[evGW0 from r2SCAN] Zn₂MgS₃ (space group Cmc2₁): minimum direct band gap (evGW0) = 4.60 eV